Crystal & Space group & Case & Method & Result \\
\hline
hafnium zirconium carbide (Hf₅ZrC₆) & P-3m1 & neutral vacant C site (site 1 of 3), 36-atom host supercell & r2SCAN & density of states N(E) averaged over approximately EF ± 0.4 eV 0.128 states/eV per atom \\
Y2Ni2Sn & - & (100) film, about 7 Å thick (on the ordered crystal's own axes) & PBEsol & lattice parameter a 3.620 Å; lattice constant b 7.269 Å; mean nearest-neighbour (NN) spacing 2.599 Å; thickness between the outermost atoms 5.926 Å \\